When K2BeF4 [Pnma] is calculated with DFT-PBEsol, the magnetization M is 0.00 μB/atom.
When NaPt₃In₅Ga [P3̄m1, no. 164] is calculated with r2SCAN+rVV10, the magnetization M is 0.00 μB/atom.
We ran r2SCAN+rVV10 on Rh₄Ge₃Bi [R3, no. 146] and found that its magnetization M is 0.00 μB/atom.
We ran DFT-r2SCAN on RuCu2Al2 [I4/mmm] and found that its magnetization M is 0.00 μB/atom.